DFT results

At the r²SCAN level, an O atom (bonded to 2 Ga and 1 Zn; to 2 Ga and 2 Zn without the defect; 2.70 Å from the defect) at an O vacancy holding one H (charge +1; as H on metal; the missing O was bonded to 1 In and 2 Ga; nearest metals Ga at 1.9 Å, Ga at 2.1 Å, In at 2.3 Å, Zn at 2.8 Å and Zn at 3.1 Å) in a-InGaZnO$_4$ (remark: not checked against measurements; a learned potential made the glass; includes a lasting rearrangement of the glass; without the cell's charged background, about 0.2 eV higher per unit of positive charge; with the core hole its sign may differ) shows an initial-state ΔBE(O 1s) vs. the O mean in the defect-free film of -0.39 eV and a ΔE$_B$(O 1s, initial state) with respect to the same site in the defect-free cell of -0.29 eV.
At the r²SCAN level, an O atom (bonded to 2 In and 2 Zn; 2.74 Å from the defect) at an O vacancy (charge +2; the missing O was bonded to 3 In and 1 Zn; nearest metals In at 2.1 Å, In at 2.2 Å, Zn at 2.4 Å, In at 2.8 Å and Zn at 3.5 Å) in non-crystalline In–Ga–Zn oxide with [In]:[Ga]:[Zn] = 1:1:2 (remark: not checked against measurements; a learned potential made the glass; includes a lasting rearrangement of the glass; without the cell's charged background, about 0.2 eV higher per unit of positive charge; with the core hole its sign may differ) shows an initial-state ΔBE(O 1s) vs. the O mean in the defect-free film of 0.28 eV and a ΔE$_B$(O 1s, initial state) with respect to the same site in the defect-free cell of -0.12 eV.